DFT results

1. AgPO₂F₂ [C2/c, No. 15]: DFT-r2SCAN r2SCAN Eg w/o SOC 2.24 eV
2. ordered Cs₁.₅Rb₀.₅KBi [P3m1, No. 156]: r²SCAN + SOC valence-band spin splitting 0.00 meV, spin-splitting energy ΔE (CB) 0.00 meV
3. Cu3O2(AsF6) [C2/m]: r²SCAN+U+rVV10 magnetic moment at the O site 0.13 μB
4. MgWPd₆ [P4/mmm, No. 123]: DFT-r2SCAN B0 181 GPa